Formula & Symmetry & Theory & Remark & Result \\
\hline
Fe-Ir compound FeIr & P$\bar{6}$m2, No. 187 & r²SCAN & - & maximum local moment m$_{max}$ 2.97 μB; spontaneous magnetization 0.00 T; Fermi-level spin polarization magnitude 0.00 %; magnetic energy difference ΔE = E$_{other}$ − E$_{FM}$ (lowest-energy other order) -216 meV per magnetic atom \\
manganese rhenium fluoride (MnReF$_{6}$) & P2/c, No. 13 & r²SCAN+U & - & maximum local moment m$_{max}$ 4.12 μB; spontaneous magnetization 0.00 T \\
CaMn$_{2}$GeN$_{4}$ & P1, No. 1 & r²SCAN & - & maximum local moment m$_{max}$ 3.57 μB; magnetic energy difference ΔE = E$_{other}$ − E$_{FM}$ (lowest-energy other order) -122 meV per magnetic atom \\
Hf2Mn3Fe & R-3m & r²SCAN & - & maximum local moment m$_{max}$ 2.89 μB; spontaneous magnetization 0.00 T; Fermi-level spin polarization magnitude 0.00 %; magnetic energy difference ΔE = E$_{other}$ − E$_{FM}$ (lowest-energy other order) -55 meV per magnetic atom \\
bismuth cobalt manganese oxide (BiCoMn$_{2}$O$_{6}$) & P$\bar{3}$m1, No. 164 & r²SCAN+U+rVV10 & the magnetic order is undecided & maximum local moment m$_{max}$ 3.16 μB; spontaneous magnetization 0.98 T; Fermi-level spin polarization magnitude 100 %; magnetic energy difference ΔE = E$_{other}$ − E$_{FM}$ (lowest-energy other order) 0.0 meV per magnetic atom \\
V-Pt-Al compound VPt$_{2}$Al$_{3}$ & P$\bar{3}$m1, No. 164 & r²SCAN & the magnetic order is undecided & maximum local moment m$_{max}$ 2.14 μB; spontaneous magnetization 0.01 T; Fermi-level spin polarization magnitude 11 % \\
cerium molybdenum oxide (CeMoO$_{3}$) & Pnma, No. 62 & r²SCAN+U & the magnetic order is undecided & maximum local moment m$_{max}$ 1.67 μB; spontaneous magnetization 0.18 T; magnetic energy difference ΔE = E$_{other}$ − E$_{FM}$ (lowest-energy other order) -37 meV per magnetic atom \\
Ge$_{3}$MoN$_{4}$ & R$\bar{3}$m, No. 166 & r²SCAN & - & maximum local moment m$_{max}$ 0.56 μB; spontaneous magnetization 0.00 T; Fermi-level spin polarization magnitude 0.00 %; magnetic energy difference ΔE = E$_{other}$ − E$_{FM}$ (lowest-energy other order) -6 meV per magnetic atom \\
iron rhodium antimonide (FeRhSb) & F$\bar{4}$3m, No. 216 & r²SCAN & - & maximum local moment m$_{max}$ 3.43 μB; spontaneous magnetization 0.84 T; Fermi-level spin polarization magnitude 9 %; magnetic energy difference ΔE = E$_{other}$ − E$_{FM}$ (lowest-energy other order) 38 meV per magnetic atom \\
platinum vanadium telluride (PtV$_{2}$Te$_{3}$) & P3m1, No. 156 & r²SCAN+rVV10 & the magnetic order is undecided & maximum local moment m$_{max}$ 2.19 μB; spontaneous magnetization 0.18 T; Fermi-level spin polarization magnitude 64 %; magnetic energy difference ΔE = E$_{other}$ − E$_{FM}$ (lowest-energy other order) -2 meV per magnetic atom \\
CoMnO$_{3}$(OH) & Pmn2$_{1}$, No. 31 & r²SCAN & - & maximum local moment m$_{max}$ 2.41 μB; spontaneous magnetization 0.00 T; magnetic energy difference ΔE = E$_{other}$ − E$_{FM}$ (lowest-energy other order) -37 meV per magnetic atom \\
Ca$_{3}$Fe$_{2}$B$_{4}$C$_{4}$As$_{2}$ & C2, No. 5 & r²SCAN & - & maximum local moment m$_{max}$ 2.92 μB; spontaneous magnetization 0.00 T; Fermi-level spin polarization magnitude 0.00 %; magnetic energy difference ΔE = E$_{other}$ − E$_{FM}$ (lowest-energy other order) -201 meV per magnetic atom \\
Th-Mn-Al compound ThMn$_{2}$Al$_{2}$ & I4/mmm, No. 139 & r²SCAN & - & maximum local moment m$_{max}$ 3.72 μB; spontaneous magnetization 0.00 T; Fermi-level spin polarization magnitude 0.00 %; magnetic energy difference ΔE = E$_{other}$ − E$_{FM}$ (lowest-energy other order) -182 meV per magnetic atom \\
Ni$_{2}$P$_{2}$O$_{7}$ & Fdd2, No. 43 & r²SCAN+U & - & maximum local moment m$_{max}$ 1.72 μB; spontaneous magnetization 0.00 T; magnetic energy difference ΔE = E$_{other}$ − E$_{FM}$ (lowest-energy other order) -1 meV per magnetic atom \\
bismuth iron oxide (Bi$_{4}$Fe$_{2}$O$_{9}$) & C2, No. 5 & r²SCAN+rVV10 & - & maximum local moment m$_{max}$ 3.67 μB; spontaneous magnetization 0.00 T; magnetic energy difference ΔE = E$_{other}$ − E$_{FM}$ (lowest-energy other order) -233.2 meV per magnetic atom \\
cobalt nickel copper arsenide (Co$_{2}$NiCu$_{3}$As$_{3}$) & C2/m, No. 12 & r²SCAN+rVV10 & the magnetic order is undecided & maximum local moment m$_{max}$ 0.70 μB; spontaneous magnetization 0.07 T; Fermi-level spin polarization magnitude 14 %; magnetic energy difference ΔE = E$_{other}$ − E$_{FM}$ (lowest-energy other order) 0.0 meV per magnetic atom \\
chromium gallium germanide (CrGa$_{4}$Ge) & C2/m, No. 12 & r²SCAN & - & maximum local moment m$_{max}$ 1.82 μB; spontaneous magnetization 0.00 T; Fermi-level spin polarization magnitude 0.00 %; magnetic energy difference ΔE = E$_{other}$ − E$_{FM}$ (lowest-energy other order) -14 meV per magnetic atom \\
manganese iron oxide (Mn$_{5}$Fe$_{2}$O$_{8}$) & P1, No. 1 & r²SCAN+U & - & maximum local moment m$_{max}$ 4.20 μB; spontaneous magnetization 0.00 T; magnetic energy difference ΔE = E$_{other}$ − E$_{FM}$ (lowest-energy other order) -125 meV per magnetic atom \\
Mn6PtSi & P-6m2 & r²SCAN & - & maximum local moment m$_{max}$ 3.84 μB; spontaneous magnetization 0.80 T; Fermi-level spin polarization magnitude 0.00 %; magnetic energy difference ΔE = E$_{other}$ − E$_{FM}$ (lowest-energy other order) -113 meV per magnetic atom \\
lanthanum titanium rhenium oxide (La$_{8}$Ti$_{5}$ReO$_{24}$) & R$\bar{3}$, No. 148 & r²SCAN+U & - & maximum local moment m$_{max}$ 1.32 μB; spontaneous magnetization 0.00 T; magnetic energy difference ΔE = E$_{other}$ − E$_{FM}$ (lowest-energy other order) -25 meV per magnetic atom \\
Hf-Fe-Al compound Hf$_{2}$FeAl$_{3}$ & P6$_{3}$/mmc, No. 194 & r²SCAN & - & maximum local moment m$_{max}$ 2.42 μB; spontaneous magnetization 0.00 T; Fermi-level spin polarization magnitude 0.00 %; magnetic energy difference ΔE = E$_{other}$ − E$_{FM}$ (lowest-energy other order) -111 meV per magnetic atom \\
Ti4Te5 & C2/m & r²SCAN+rVV10 & the magnetic order is undecided & maximum local moment m$_{max}$ 1.28 μB; spontaneous magnetization 0.00 T; Fermi-level spin polarization magnitude 0.00 %; magnetic energy difference ΔE = E$_{other}$ − E$_{FM}$ (lowest-energy other order) -9 meV per magnetic atom \\
Mn-Pd-Ga compound Mn$_{3}$Pd$_{2}$Ga & C2/m, No. 12 & r²SCAN & - & maximum local moment m$_{max}$ 4.05 μB; spontaneous magnetization 0.00 T; Fermi-level spin polarization magnitude 0.00 %; magnetic energy difference ΔE = E$_{other}$ − E$_{FM}$ (lowest-energy other order) -27 meV per magnetic atom \\
Nb2VO5 & Cc & r²SCAN+U & - & maximum local moment m$_{max}$ 1.93 μB; spontaneous magnetization 0.00 T; magnetic energy difference ΔE = E$_{other}$ − E$_{FM}$ (lowest-energy other order) -62 meV per magnetic atom \\
NbTeF2 & R-3 & r²SCAN+rVV10 & the magnetic order is undecided & maximum local moment m$_{max}$ 0.06 μB; spontaneous magnetization 0.02 T; Fermi-level spin polarization magnitude 42 % \\
cobalt scandium zirconium oxide (CoSc$_{2}$ZrO$_{6}$) & P$\bar{1}$, No. 2 & r²SCAN+U & - & maximum local moment m$_{max}$ 2.61 μB; spontaneous magnetization 0.00 T; magnetic energy difference ΔE = E$_{other}$ − E$_{FM}$ (lowest-energy other order) -1 meV per magnetic atom \\
rhodium vanadium telluride (RhVTe$_{2}$) & P$\bar{3}$m1, No. 164 & r²SCAN+rVV10 & - & maximum local moment m$_{max}$ 2.34 μB; spontaneous magnetization 0.00 T; Fermi-level spin polarization magnitude 0.00 %; magnetic energy difference ΔE = E$_{other}$ − E$_{FM}$ (lowest-energy other order) -10 meV per magnetic atom \\
La₂CuSiN₄ & I-4 & r²SCAN & - & maximum local moment m$_{max}$ 0.44 μB; spontaneous magnetization 0.11 T; magnetic energy difference ΔE = E$_{other}$ − E$_{FM}$ (lowest-energy other order) 3 meV per magnetic atom \\
CrTiF₇ & C222₁ & r²SCAN+U+rVV10 & - & maximum local moment m$_{max}$ 2.40 μB; spontaneous magnetization 0.00 T; magnetic energy difference ΔE = E$_{other}$ − E$_{FM}$ (lowest-energy other order) -10.7 meV per magnetic atom \\
MnFeO3 & R3 & r²SCAN & - & maximum local moment m$_{max}$ 3.84 μB; spontaneous magnetization 0.24 T; magnetic energy difference ΔE = E$_{other}$ − E$_{FM}$ (lowest-energy other order) -224 meV per magnetic atom \\
SrLaFeTiSiN$_{3}$ & P4/nmm, No. 129 & r²SCAN & the magnetic order is undecided & maximum local moment m$_{max}$ 2.24 μB; spontaneous magnetization 0.19 T; Fermi-level spin polarization magnitude 50 %; magnetic energy difference ΔE = E$_{other}$ − E$_{FM}$ (lowest-energy other order) 0.0 meV per magnetic atom \\
Fe-Co compound Fe$_{9}$Co$_{4}$ & I4/m, No. 87 & r²SCAN & - & maximum local moment m$_{max}$ 3.03 μB; spontaneous magnetization 2.50 T; Fermi-level spin polarization magnitude 26 %; magnetic energy difference ΔE = E$_{other}$ − E$_{FM}$ (lowest-energy other order) 145 meV per magnetic atom \\